Computed values

crystal & symmetry & system & theory & remark & result \\
\hline
ordered Si$_{0.5}$Ge$_{0.5}$ & Amm2, #38 & +2.4% biaxial strain in the (100) plane, other dimensions held & PET-MAD-S 1.6 (machine-learned potential) & - & elastic strain energy 14.23 meV per atom; average in-plane normal stress (+ tensile, − compressive) 4.165 GPa \\
SnZnBr$_6$ & - & sheet, +2% biaxial strain in its plane & PET-OMAD-S (machine-learned potential) & - & elastic strain energy 3.348 meV per atom; mean in-plane stress (σ$_{xx}$ + σ$_{yy}$)/2 (negative in compression) 0.550 N/m \\
Cd₃SSeTe & P3m1, trigonal & ε_biax = +1.5% in the (0001) plane & r²SCAN & - & elastic strain energy 2.943 meV per atom; average in-plane normal stress (+ tensile, − compressive) 1.200 GPa \\
SnPbBa$_2$O$_6$ & P4/mmm, #123 & -0.5% biaxial strain in the (001) plane & SevenNet-l3i5 (machine-learned potential) & - & elastic strain energy 0.614 meV per atom; average in-plane normal stress (+ tensile, − compressive) -1.268 GPa \\
TiHfSrBaO$_6$ & F-43m, #216 & -2.4% biaxial strain in the (001) plane, other dimensions held & PET-MAD-S 1.6 (machine-learned potential) & - & elastic strain energy 21.43 meV per atom; average in-plane normal stress (+ tensile, − compressive) -11.51 GPa \\
MoSSe & P-6m2 & +2.4% biaxial strain in the (0001) plane & PBE+D3(BJ) & - & elastic strain energy 15.25 meV per atom; average in-plane normal stress (+ tensile, − compressive) 5.527 GPa \\
InSc$_2$YN$_4$ & P2/m, #10 & +1.2% biaxial strain in the (001) plane & PET-OMAD-S (machine-learned potential) & - & elastic strain energy 4.080 meV per atom; average in-plane normal stress (+ tensile, − compressive) 4.433 GPa \\
lead zirconate titanate 50/50 & R3m, #160 & +1.6% biaxial strain in the (0001) plane & HSE & doubtful: it includes the strain energy of another functional's geometry & elastic strain energy 4.194 meV per atom \\
cadmium(II) sulfide & P6$_3$/mmc, #194 & +2% biaxial strain in the (11-20) plane & PET-OMat-S (machine-learned potential) & - & elastic strain energy 5.051 meV per atom; average in-plane normal stress (+ tensile, − compressive) 1.915 GPa \\
1T-hafnium disulphide & P-3m1, #164 & -3.6% biaxial strain in the (0001) plane & PBE+D3(BJ) & - & elastic strain energy 32.70 meV per atom; average in-plane normal stress (+ tensile, − compressive) -7.082 GPa \\
ordered MoS$_{1.5}$Se$_{0.5}$ & P3m1, #156 & +3% uniaxial strain along [1-100], other dimensions held & rSCAN & doubtful: it includes the strain energy of another functional's geometry & elastic strain energy -0.822 meV per atom \\
wurtzite MgO & P63mc & +1.6% uniaxial strain along [11-20] & GGA-PBEsol & - & elastic strain energy 0.904 meV per atom; σ (uniaxial, tension positive) 0.810 GPa \\